Simulation summary

| Formula | Symmetry | System | Method | Remark | Result |
|---|---|---|---|---|---|
| In3GaTe4 | I-42m | - | DFT (PBEsol) | - | volume 29.6 Å³ per atom |
| Re2AlB2 | Cmmm | (110) surface, 8.8 Å film | DFT (LDA) | doubtful: it includes the strain energy of another functional's geometry | surface energy 3.22 J/m² |
| Li3Ca | Pm-3m | - | DFT (PBE) | doubtful: it includes the strain energy of another functional's geometry | energy of mixing from Ca and Li in the Fm-3m structure 59.18 meV/atom |
| Lu | P63/mmc | (0001) surface, 5.5 Å film | DFT (PBE) | - | density of states within about 0.2 eV of the Fermi level 2.747 states/eV per atom |
| monoclinic GeSi₂N₄ | No. 6 | B_Ge (site 1 of 2), on 1 of 4 sublattice sites | DFT (PBEsol) | doubtful: the moment doesn't fit the electron count, so bands are partly filled on this k-mesh | net spin moment of the cell 0.630 μB; largest spin moment on one atom 0.189 μB |
| cubic LaB₆ (lanthanum hexaboride) | No. 221 | neutral Bᵢ, lanthanum-rich, 28 atoms/cell | DFT (PBEsol) | - | formation energy 4.74 eV |
| tetragonal Cs₄SnPbCl₁₂ | No. 123 | - | DFT (r2SCAN) | doubtful: it includes the strain energy of another functional's geometry | formation energy -1.69 eV per atom |
| Sb₂Se₂Te | - | ultrathin sheet, in-plane strain εxx = εyy = +1.5% | PBE+D3(BJ) | doubtful | electron affinity 4.57 eV |